r²SCAN run on La3Zn4Si4 [#71] finished: interband imaginary permittivity ε″ at 0.5 eV = 28, interband imaginary permittivity ε″ at 0.75 eV = 27, interband imaginary permittivity ε″ at 1 eV = 27, interband imaginary permittivity ε″ at 1.25 eV = 28, interband imaginary permittivity ε″ at 1.5 eV = 23, interband imaginary permittivity ε″ at 2 eV = 19
r²SCAN run on CaNi2As2 [I4/mmm] finished: interband imaginary permittivity ε″ at 3 eV = 6.9, interband imaginary permittivity ε″ at 5 eV = 6.9
r2SCAN+rVV10 run on LaYPSe [#160] finished: interband imaginary permittivity ε″ at 0.5 eV = 4.2, interband imaginary permittivity ε″ at 0.75 eV = 8.5, interband imaginary permittivity ε″ at 1 eV = 4.6, interband imaginary permittivity ε″ at 1.25 eV = 2.0, interband imaginary permittivity ε″ at 1.5 eV = 1.1, interband imaginary permittivity ε″ at 2 eV = 0.83
r²SCAN run on Ca3Mg2In [#65] finished: interband imaginary permittivity ε″ at 3 eV = 5.6, interband imaginary permittivity ε″ at 5 eV = 2.1
r2SCAN+rVV10 run on La4BiAs2Se [#10] finished: interband imaginary permittivity ε″ at 3 eV = 8.3, interband imaginary permittivity ε″ at 5 eV = 8.5
r²SCAN run on Ti10CuSb5 [I422] finished: interband imaginary permittivity ε″ at 3 eV = 14, interband imaginary permittivity ε″ at 5 eV = 9.8
r2SCAN+rVV10 run on Cs2Y2Bi2S [I4/mmm] finished: interband imaginary permittivity ε″ at 3 eV = 7.4, interband imaginary permittivity ε″ at 5 eV = 5.3
r²SCAN run on Dy2ReC2 [#62] finished: interband imaginary permittivity ε″ at 0.5 eV = 26, interband imaginary permittivity ε″ at 0.75 eV = 21, interband imaginary permittivity ε″ at 1 eV = 17, interband imaginary permittivity ε″ at 1.25 eV = 15, interband imaginary permittivity ε″ at 1.5 eV = 19, interband imaginary permittivity ε″ at 2 eV = 14
r²SCAN run on SrCaGaGe [#38] finished: interband imaginary permittivity ε″ at 0.5 eV = 2.2, interband imaginary permittivity ε″ at 0.75 eV = 4.7, interband imaginary permittivity ε″ at 1 eV = 9.3, interband imaginary permittivity ε″ at 1.25 eV = 8.7, interband imaginary permittivity ε″ at 1.5 eV = 14, interband imaginary permittivity ε″ at 2 eV = 18
r²SCAN run on SrCaGe3 [#63] finished: interband imaginary permittivity ε″ at 3 eV = 13, interband imaginary permittivity ε″ at 5 eV = 6.7
r²SCAN run on YPt5Si [#123] finished: interband imaginary permittivity ε″ at 0.5 eV = 5.9, interband imaginary permittivity ε″ at 0.75 eV = 15, interband imaginary permittivity ε″ at 1 eV = 19, interband imaginary permittivity ε″ at 1.25 eV = 22, interband imaginary permittivity ε″ at 1.5 eV = 26, interband imaginary permittivity ε″ at 2 eV = 29
r²SCAN run on Cu6Zn8Si [#148] finished: interband imaginary permittivity ε″ at 3 eV = 13, interband imaginary permittivity ε″ at 5 eV = 5.7
r²SCAN run on Cs2NaCdF6 [#225] finished: interband imaginary permittivity ε″ at 0.5 eV = 0.27, interband imaginary permittivity ε″ at 0.75 eV = 0.78, interband imaginary permittivity ε″ at 1 eV = 2.6, interband imaginary permittivity ε″ at 1.25 eV = 1.7, interband imaginary permittivity ε″ at 1.5 eV = 0.15, interband imaginary permittivity ε″ at 2 eV = 5.6
r2SCAN+rVV10 run on In2Sn2S3 [#15] finished: interband imaginary permittivity ε″ at 3 eV = 18, interband imaginary permittivity ε″ at 5 eV = 9.0
r²SCAN run on VW3Mo4 [#47] finished: interband imaginary permittivity ε″ at 3 eV = 23, interband imaginary permittivity ε″ at 5 eV = 23
r²SCAN run on TaCoGe [#62] finished: interband imaginary permittivity ε″ at 3 eV = 16, interband imaginary permittivity ε″ at 5 eV = 11
r²SCAN run on La2IrCu3 [#69] finished: interband imaginary permittivity ε″ at 3 eV = 15, interband imaginary permittivity ε″ at 5 eV = 5.6
r2SCAN+rVV10 run on Y6Ge2As3Te [#12] finished: interband imaginary permittivity ε″ at 3 eV = 9.0, interband imaginary permittivity ε″ at 5 eV = 9.0
r²SCAN run on MgAg6In2 [#136] finished: interband imaginary permittivity ε″ at 3 eV = 7.1, interband imaginary permittivity ε″ at 5 eV = 2.9
r²SCAN run on Ir3Si [#140] finished: interband imaginary permittivity ε″ at 0.5 eV = 66, interband imaginary permittivity ε″ at 0.75 eV = 47, interband imaginary permittivity ε″ at 1 eV = 34, interband imaginary permittivity ε″ at 1.25 eV = 27, interband imaginary permittivity ε″ at 1.5 eV = 24, interband imaginary permittivity ε″ at 2 eV = 35
r²SCAN run on BaNi2As4 [Fddd] finished: interband imaginary permittivity ε″ at 3 eV = 11, interband imaginary permittivity ε″ at 5 eV = 8.1
r2SCAN+rVV10 run on BaPd2SnBi [P21/m] finished: interband imaginary permittivity ε″ at 0.5 eV = 53, interband imaginary permittivity ε″ at 0.75 eV = 38, interband imaginary permittivity ε″ at 1 eV = 31, interband imaginary permittivity ε″ at 1.25 eV = 26, interband imaginary permittivity ε″ at 1.5 eV = 19, interband imaginary permittivity ε″ at 2 eV = 12
r²SCAN run on Ba8RhPt2In [#10] finished: interband imaginary permittivity ε″ at 3 eV = 5.5, interband imaginary permittivity ε″ at 5 eV = 3.1
r²SCAN run on Mg6In2Sn [#136] finished: interband imaginary permittivity ε″ at 3 eV = 5.4, interband imaginary permittivity ε″ at 5 eV = 1.3